Simulation summary

## scandium trialuminide (Al3Sc) in Pm-3m, interstitial N (N_i) diffusion, p(NH3) = p(H2) = 1 bar, assuming a dilute solution and no compound formation
r2SCAN+rVV10 + harmonic transition-state theory on rescaled r2SCAN geometries and vibrations results
remark: not checked against measurements; beyond the dilute limit, so only a formal value
log10 of the permeability in atoms/(m s) (100 °C): 10.1
log10 of the permeability in atoms/(m s) (400 °C): 16.1
log10 of the permeability in atoms/(m s) (800 °C): 19.1

## Ni3Al in Pm-3m, C migration by the interstitial mechanism, under 1 bar each of CH4 and H2, as if the solution stayed dilute and no compound formed
RPBE + harmonic transition-state theory on rescaled r2SCAN geometries and vibrations results
remark: not checked against measurements; run without spin, though r2SCAN would give the crystal moments
log10 of the permeability in atoms/(m s) (100 °C): -17.2

## Mo in Im-3m, Br migration by the interstitial mechanism, under 1 bar each of HBr and H2, as if the solution stayed dilute and no compound formed
r2SCAN + harmonic transition-state theory results
remark: not checked against measurements; the small cell strains the interstitial, raising its energy; the small cell strains the saddle, raising its energy; rough, as the barrier is comparable to kT
log10 of the permeability in atoms/(m s) (100 °C): -108.4
log10 of the permeability in atoms/(m s) (400 °C): -52.8
log10 of the permeability in atoms/(m s) (800 °C): -26.9

## niobium trialuminide (NbAl3) in I4/mmm, interstitial F (F_i) diffusion, along the fastest axis, parallel to the (001) plane, HF and H2 partial pressures of 1 bar each, dilute-solution approximation, compound formation neglected
PBEsol + harmonic transition-state theory on rescaled r2SCAN geometries and vibrations results
remark: not checked against measurements; a lower path may have been missed; the barrier differs much at the rougher settings that chose the path
log10 of the permeability in atoms/(m s) (100 °C): -17.1
log10 of the permeability in atoms/(m s) (400 °C): -1.5
log10 of the permeability in atoms/(m s) (800 °C): 5.8

## iridium (Ir) in Fm-3m, interstitial C (C_i) diffusion, p(CH4) = p(H2) = 1 bar, assuming a dilute solution and no compound formation
r2SCAN + harmonic transition-state theory results
remark: this method missed its lab check on diffusivities
log10 of the permeability in atoms/(m s) (100 °C): -43.3
log10 of the permeability in atoms/(m s) (400 °C): -11.6
log10 of the permeability in atoms/(m s) (800 °C): 3.4

## platinum dialuminide (PtAl2) in Fm-3m, interstitial H (H_i) diffusion, without tunneling correction, p(H2) = 1 bar, dilute limit assumed, compound formation ignored
r2SCAN+rVV10 + harmonic transition-state theory on rescaled r2SCAN geometries and vibrations results
remark: not checked against measurements; the saddle has a very soft mode, so its vibrations are rough
log10 of the permeability in atoms/(m s) (100 °C): 8.2
log10 of the permeability in atoms/(m s) (400 °C): 13.4
log10 of the permeability in atoms/(m s) (800 °C): 15.8

## copper dialuminide (CuAl2) in I4/mcm, interstitial Cl (Cl_i) diffusion, along the [001] axis of most rapid transport, exposed to HCl and H2 at 1 bar each, treated as a dilute solid solution with no compound precipitation
r2SCAN + harmonic transition-state theory results
remark: not checked against measurements
log10 of the permeability in atoms/(m s) (100 °C): -27.8
log10 of the permeability in atoms/(m s) (400 °C): -7.7
log10 of the permeability in atoms/(m s) (800 °C): 1.7

## vanadium (V) in Im-3m, interstitial O (O_i) diffusion, p(H2O) = p(H2) = 1 bar, assuming a dilute solution and no compound formation
r2SCAN + harmonic transition-state theory results
remark: this method missed its lab check on diffusivities; run without spin, though r2SCAN would give the crystal moments; beyond the dilute limit, so only a formal value
log10 of the permeability in atoms/(m s) (100 °C): 36.4
log10 of the permeability in atoms/(m s) (400 °C): 29.3
log10 of the permeability in atoms/(m s) (800 °C): 26.1

## TiSi2 in Fddd, P migration by the interstitial mechanism, at rest P takes a site of Si and pushes that atom out, with a the shortest axis and c the longest, in the fastest direction, along [100], under 1 bar of P2, as if the solution stayed dilute and no compound formed
RPBE + harmonic transition-state theory on rescaled r2SCAN geometries and vibrations results
remark: not checked against measurements; a lower, broken-up form of the interstitial isn't counted; one saddle of the network is mostly a move of host atoms, with an assumed prefactor; an unconverged hop may be higher
log10 of the permeability in atoms/(m s) (100 °C): -7.2
log10 of the permeability in atoms/(m s) (400 °C): 3.4
log10 of the permeability in atoms/(m s) (800 °C): 8.4

## ruthenium metal (Ru) in P63/mmc, interstitial P (P_i) diffusion, fastest diffusion direction [001], 1 bar P2, dilute limit assumed, compound formation neglected
PBEsol + harmonic transition-state theory on rescaled r2SCAN geometries and vibrations results
remark: not checked against measurements; the small cell strains the interstitial, raising its energy; the small cell strains the saddle, raising its energy
log10 of the permeability in atoms/(m s) (100 °C): -27.9
log10 of the permeability in atoms/(m s) (400 °C): -7.8
log10 of the permeability in atoms/(m s) (800 °C): 1.6

## tungsten (W) in Im-3m, interstitial O (O_i) diffusion, p(O2) = 1 bar, dilute-solution approximation, compound formation neglected
PBEsol + harmonic transition-state theory on rescaled r2SCAN geometries and vibrations results
remark: the same calculation in r2SCAN missed its lab check on diffusivities
log10 of the permeability in atoms/(m s) (100 °C): 6.2
log10 of the permeability in atoms/(m s) (400 °C): 11.3
log10 of the permeability in atoms/(m s) (800 °C): 13.8

## hafnium (Hf) in P63/mmc, interstitial N (N_i) diffusion, fastest diffusion direction, nearly isotropic, p(N2) = 1 bar, assuming a dilute solution and no compound formation
r2SCAN+rVV10 + harmonic transition-state theory on rescaled r2SCAN geometries and vibrations results
remark: the same calculation in r2SCAN missed its lab check on diffusivities; beyond the dilute limit, so only a formal value
log10 of the permeability in atoms/(m s) (100 °C): 39.7
log10 of the permeability in atoms/(m s) (400 °C): 30.1
log10 of the permeability in atoms/(m s) (800 °C): 25.7